PBE run on HfNbC2 [No. 166], (11-20) facet, 8.0 Å film finished: vacuum work function = 3.60 eV
PBE run on CoFe [Cmmm], (010) surface, 8.1 Å film finished: vacuum work function = 4.87 eV
PBE run on TiCu, slab model of the (100) surface, about 8 Å thick, with Ag for the outermost Cu finished: vacuum work function = 3.71 eV
PBEsol run on NiZn, slab model of the (110) surface, about 8 Å thick, with Hg for the outermost Zn finished: vacuum work function = 4.66 eV
r2SCAN run on TiTaSi4 [C2/m], (110) surface, 6.9 Å film finished: vacuum work function = 3.63 eV
r2SCAN run on costibite (CoSbS), (100) facet, 5.4 Å film (remark: doubtful) finished: vacuum work function = 4.69 eV
PBEsol run on ordered Zr0.5Ti0.5Si2 [No. 38], (010) facet, 5.4 Å film finished: vacuum work function = 4.44 eV
PBE run on Nb2WCN2 [No. 38], (010) facet, 13.3 Å film finished: vacuum work function = 3.83 eV